## chalcopyrite CuAlTe2, -1.2% uniaxial strain parallel to [110]
PBEsol results
lowest optical phonon frequency at Γ (imaginary shown as negative): 54.04 cm^-1

## TiNiSi (P-62m, No. 189)
PET-OMat-S (machine-learned potential) results
lowest optical phonon frequency at Γ (imaginary shown as negative): 129.6 cm^-1

## LiBiO3 (R-3c, No. 167)
PBE results
lowest optical phonon frequency at Γ (imaginary shown as negative): -153.8 cm^-1

## SnSi2C3 (P3m1, No. 156)
MACE-MPA-0 (machine-learned potential) results
lowest optical phonon frequency at Γ (imaginary shown as negative): 119.8 cm^-1

## rutile SnO2, (001) in-plane biaxial strain of -3%
PBE results
remark: doubtful
lowest optical phonon frequency at Γ (imaginary shown as negative): 74.53 cm^-1

## trigonal Te
PBE results
lowest optical phonon frequency at Γ (imaginary shown as negative): 82.02 cm^-1

## GeSc2Te4 (I-4m2, No. 119)
PET-MAD-S 1.6 (machine-learned potential) results
lowest optical phonon frequency at Γ (imaginary shown as negative): -69.90 cm^-1

## ScLuGa2O6 (P-3m1, No. 164)
MACE-MPA-0 (machine-learned potential) results
lowest optical phonon frequency at Γ (imaginary shown as negative): 90.94 cm^-1

## beta-MgCl2 (P-3m1, No. 164)
PBE+D3(BJ) results
lowest optical phonon frequency at Γ (imaginary shown as negative): 158.4 cm^-1
mean electronic dielectric constant ε_∞: 2.899
n_avg (long-wavelength limit, mean over directions): 1.703
birefringence Δn (n_e − n_o): -0.082
expt.: MgCl2 (R-3m): refractive index 1.59 (298 K)

## ZrTiSe2Te2, 2D slab, biaxial strain ε_∥ = +3%
PET-MAD-S 1.6 (machine-learned potential) results
lowest optical phonon frequency at Γ (imaginary shown as negative): 41.50 cm^-1

## GeZnSSe (Pmm2, No. 25)
PET-MAD-S 1.6 (machine-learned potential) results
lowest optical phonon frequency at Γ (imaginary shown as negative): -87.64 cm^-1

## PbGeP2 (P3m1, No. 156)
PET-OMat-S+D3(BJ) (machine-learned potential) results
lowest optical phonon frequency at Γ (imaginary shown as negative): 38.10 cm^-1

## AsTe (Fm-3m), +1% biaxial strain in the (001) plane, other dimensions held
rev-vdW-DF2 results
lowest optical phonon frequency at Γ (imaginary shown as negative): 124.3 cm^-1

## AlN (F-43m, No. 216), -0.75% uniaxial strain parallel to [111]
PBE+D4 results
lowest optical phonon frequency at Γ (imaginary shown as negative): 661.4 cm^-1
mean electronic dielectric constant ε_∞: 4.565
n_avg (long-wavelength limit, mean over directions): 2.137
birefringence Δn (n_e − n_o): -0.005
expt.: unstrained AlN (P63mc): refractive index 2.11 (at 1550 nm, 300 K); unstrained AlN (zinc blende, F-43m): electronic permittivity 4.2

## PbTi2SnO6 (Fm-3m, No. 225)
SevenNet-0 (machine-learned potential) results
lowest optical phonon frequency at Γ (imaginary shown as negative): -209.4 cm^-1

## CdZnTe2 (R3m)
PBE results
lowest optical phonon frequency at Γ (imaginary shown as negative): 35.04 cm^-1

## SnGeC12 (R3m, No. 160)
PET-OMat-S (machine-learned potential) results
lowest optical phonon frequency at Γ (imaginary shown as negative): 41.47 cm^-1

## CoGe (P2_13, No. 198), in the unit cell of CoSi
PBE results
lowest optical phonon frequency at Γ (imaginary shown as negative): 166.8 cm^-1

## Ni2Pd (P-3m1, No. 164)
EAM (force field) results
lowest optical phonon frequency at Γ (imaginary shown as negative): 83.97 cm^-1

## Pb3SeTe2 (P-3m1, No. 164)
PBEsol results
lowest optical phonon frequency at Γ (imaginary shown as negative): 45.23 cm^-1

## WSe2, 2D slab
PBE results
lowest optical phonon frequency at Γ (imaginary shown as negative): 168.7 cm^-1

## Hf3Mo3C2N4 (P3m1, No. 156)
PET-MAD-S 1.6 (machine-learned potential) results
lowest optical phonon frequency at Γ (imaginary shown as negative): 64.49 cm^-1

## C, 2D slab, uniaxial ε = +1.5% along the shortest lattice translation
PET-MAD-S 1.6 (machine-learned potential) results
lowest optical phonon frequency at Γ (imaginary shown as negative): 815.9 cm^-1

## K2TaBiO6 (P4/mmm, No. 123)
MACE-MPA-0 (machine-learned potential) results
lowest optical phonon frequency at Γ (imaginary shown as negative): -154.2 cm^-1

## TaNbTe5 (Pm, No. 6)
PET-OMAD-S (machine-learned potential) results
lowest optical phonon frequency at Γ (imaginary shown as negative): 18.23 cm^-1

## ScAlN2 (P4/mmm, No. 123)
LDA results
lowest optical phonon frequency at Γ (imaginary shown as negative): 223.2 cm^-1

## Ge2ZrNbO6 (Pmm2)
MACE-MPA-0 (machine-learned potential) results
lowest optical phonon frequency at Γ (imaginary shown as negative): -161.8 cm^-1

## MgZnF4 (Cmmm, No. 65), -0.8% uniaxial strain parallel to [010]
PET-MAD-S 1.6 (machine-learned potential) results
lowest optical phonon frequency at Γ (imaginary shown as negative): 76.38 cm^-1

## GeSi3 (P3m1, No. 156), -0.8% uniaxial strain parallel to [0001]
GFN1-xTB (tight binding) results
lowest optical phonon frequency at Γ (imaginary shown as negative): 74.45 cm^-1

## Na5LiF6 (P-3m1)
SevenNet-0 (machine-learned potential) results
lowest optical phonon frequency at Γ (imaginary shown as negative): 63.54 cm^-1

## CdMn2Te3 (P3m1, No. 156)
MACE-MPA-0 (machine-learned potential) results
lowest optical phonon frequency at Γ (imaginary shown as negative): 20.30 cm^-1

## HfSnS2Se2 (P3m1, No. 156), (0001) in-plane biaxial strain of +1.5%
PBE+D3(BJ) results
lowest optical phonon frequency at Γ (imaginary shown as negative): 24.08 cm^-1